Simulation summary

Q: What does PET-OMat-S (machine-learned potential) give for titanium replacing indium in Cu3Au-type Pt3In (sublattice concentration 1/8)?
A: The substitution energy E_sub is -2.4 eV.